Simulation summary

| crystal | space group | system | observed | functional | remark | result |
|---|---|---|---|---|---|---|
| A-type La2O3 | - | - | refractive index 1.89 (at 2000 nm) | HSE06+BSE | doubtful | exciton binding energy (lowest direct state) 0.477 eV; refractive index at 589 nm including excitonic effects 2.204 |
| Ba1 Cu1 S2 Te1 Y1 | No. 63 | - | - | DFT-PBEsol | - | formation energy from the elements -1.56 eV/atom |
| Ag4 Li1 Zn4 | No. 139 | - | - | DFT-PBEsol | - | density of states within about 0.2 eV of the Fermi energy 0.255 states/eV per atom; G_VRH 27.57 GPa; aggregate Young's modulus Y (VRH) 75.54 GPa; second-order elastic constant C11 151.4 GPa; second-order elastic constant C12 44.04 GPa; second-order elastic constant C13 89.84 GPa |
| Pt2 Se6 Zr1 | No. 12 | biaxially strained by -2.4% in the (001) plane | - | PET-MAD-S 1.6+D3(BJ) (machine-learned potential) | - | volume per atom 21.9 Å³ per atom |
| Cu2 Rb2 S1 Te1 | No. 38 | - | - | DFT-r2SCAN | - | volume per atom 34.4 Å³ per atom |
| Zn3Al2S5Se | R3 | +3% biaxial strain in the (0001) plane, other dimensions held | - | DFT-HSE06 | - | calculated E_g^dir 3.138 eV; median ħω of optical transitions 7.541 eV; strain-induced change in total energy 12.33 meV/atom; mean in-plane normal stress in the tension-positive convention 3.128 GPa |
| Al1 Lu3 O6 | No. 36 | biaxially strained by +1.2% in the (100) plane | - | DFT-PBEsol | - | volume per atom 12.4 Å³ per atom |
| C16H10ZnN4O2 | No. 2 | - | - | r2SCAN+D3(BJ) | doubtful: it relaxed to a cell whose proportions differ from the given one's by over 8% | m_h* (harmonic average over directions) 2.292 m0; G_VRH 7.21 GPa; aggregate Young's modulus Y (VRH) 18.88 GPa; Poisson's ratio (Hill) 0.310 |
| I1 O1 Pu1 | No. 129 | - | - | r2SCAN+D3(BJ) | doubtful | density of states within about 0.2 eV of the Fermi energy 0.647 states/eV per atom; degree of spin polarisation around E_F 100 % |
| Bi1 S3 Sc1 | No. 2 | - | - | B3PW91 | - | calculated energy band gap 2.63 eV |
| Cr1 Pt3 | No. 194 | keeping the CrCo3 lattice | - | DFT-PBEsol | - | density of states within about 0.2 eV of the Fermi energy 1.128 states/eV per atom |
| Mo3 Ti4 | No. 8 | - | - | PBEsol+DMFT | - | long-time d-shell moment in the paramagnet (maximum over sites) 0.173 Bohr magnetons; largest instantaneous d-shell moment m_inst 1.757 Bohr magnetons; quasiparticle mass enhancement 1/Z 1.159 |
| Be2 Cd2 S1 Se3 | No. 156 | - | - | DFT-PBEsol | - | effective mass of electrons 0.16 m0 |
| Cu1 Se6 Y3 | No. 2 | - | - | DFT-PBEsol | - | elastic Debye temperature θ_D 226.9 K |
| VHfTaS6 | R-3 | R-3 order with 0% unlike pairs | - | r2SCAN+D3(BJ) | - | formation energy from the elements -1.39 eV/atom |
| As1 Se1 | No. 14 | -2% uniaxial strain parallel to [010] | - | r2SCAN+D3(BJ) | - | effective mass of electrons 0.62 m0 |
| Ag1 Co1 Cu1 Sn1 | No. 47 | +3% [010]/[100] shear strain | - | LAK | - | density of states within about 0.2 eV of the Fermi energy 0.700 states/eV per atom; average electron speed at the Fermi level 3.435 10⁵ m/s; strain-induced change in total energy 3.639 meV/atom; τ_shear 2.405 GPa |
| WMoRuCo5 | C2 | -2.4% uniaxial strain along [010], other dimensions held | - | PET-OMat-S (machine-learned potential) | - | strain-induced change in total energy 10.33 meV/atom; uniaxial stress (tension positive) -11.75 GPa |
| Co1 Fe4 Ni3 | No. 99 | - | - | MEAM (force field) | - | second-order elastic constant C44 82.33 GPa; Poisson's ratio (Hill) 0.353; longitudinal sound velocity v_l (polycrystalline) 5.593 km/s; transverse sound velocity v_t of the polycrystalline aggregate 2.664 km/s; elastic Debye temperature θ_D 395.8 K |
| Cu1 Ga1 Mg2 Se4 | No. 42 | - | - | DFT (LDA) | - | calculated energy band gap 0.89 eV |
| B1 Pd1 Pt1 | No. 10 | biaxially strained by +1.5% in the (001) plane | - | DFT-PBEsol | - | volume per atom 12.7 Å³ per atom |
| Fe2 In1 Nb2 | No. 127 | - | - | MACE-MPA-0 (machine-learned potential) | - | lowest ω_opt(Γ) (< 0 if imaginary) 66.50 cm-1 |
| BiFeO3 | P4mm | - | BiFeO3 (perovskite, R3c): ordered moment 3.7 μB (for Fe, neutron diffraction) | DFT-HSE06 | - | maximum local spin moment 4.083 Bohr magnetons; median ħω of optical transitions 7.196 eV |
| Cu1 Ni3 | No. 59 | - | - | DFT-PBEsol | - | longitudinal sound velocity v_l (polycrystalline) 5.832 km/s; transverse sound velocity v_t of the polycrystalline aggregate 2.910 km/s; elastic Debye temperature θ_D 442.4 K |
| MgZrAu | P-62m | - | - | DFT-PBEsol | - | volume per atom 19.5 Å³ per atom |
| B1 Ga1 N2 | No. 187 | at 2 gigapascals | - | HSE06+D3 | - | calculated E_g^dir 3.107 eV |
| Ag1 Cu1 O4 Pd1 | No. 74 | biaxially strained by -0.5% in the (001) plane | - | MACE-MPA-0 (machine-learned potential) | - | volume per atom 12.4 Å³ per atom |
| KCdCrBr6 | P312 | -0.5% biaxial strain in the (0001) plane | - | DFT-PBEsol | - | volume per atom 32.0 Å³ per atom |
| hexagonal Gd2O2S | P-3m1 | +2.25% biaxial strain in the (11-20) plane, other dimensions held | - | HSE03 | - | magnetic moment 2.80 Bohr magnetons per atom |
| SnCd6Se5Te2 | R3m | - | - | DFT-r2SCAN | - | formation energy from the elements -0.59 eV/atom |
| CaSr2RhO5 | Immm | - | - | DFT-PBEsol | - | density of states within about 0.2 eV of the Fermi energy 0.307 states/eV per atom |
| Br3 Np1 | No. 176 | (0001)-plane biaxial strain: +2.4%, cell clamped out of plane | - | DFT-HSE06 | - | maximum local spin moment 3.850 Bohr magnetons; strain-induced change in total energy 5.853 meV/atom; mean in-plane normal stress in the tension-positive convention 1.185 GPa |